DFT results

Within a mean-field microkinetic model on r²SCAN+rVV10//rev-vdW-DF2 (worse than guessing on published processes), Rh thermal ALD on Rh(111) with RhF$_6$ as the precursor and HCOOH as the co-reactant (doses: 10 Pa for 2 s then 100 Pa for 10 s, with 5 s purges) (remark: this model missed its lab check; saturation is unsure, as dense layers rebuild the surface; the slab's lower magnetic state isn't used; self-limited growth) is found to have a net Rh growth per cycle (400 °C) of 0.53 atoms/nm².
thermal ALD of RhSi on Si-terminated MnP-type RhSi(011) (axes b < a < c) from Rh(acac)(CO)2, then SiH4, then H2 (doses: 10 Pa for 2 s then 100 Pa for 10 s then 100 Pa for 10 s, with 5 s purges, acac: acetylacetonate) was studied in a mean-field microkinetic model on rev-vdW-DF2 (worse than guessing on published processes) (remark: this model missed its lab check; growth from the precursor alone may be false; the precursor already loosens a ligand as it lands; the model has no sink for the precursor's carbon, so any that stays limits growth; self-limited growth, with solid SiO2 favoured), where its net Rh growth per cycle (300 °C) equals 0.60 atoms/nm² and its net Si growth per cycle (300 °C) equals 0.80 atoms/nm².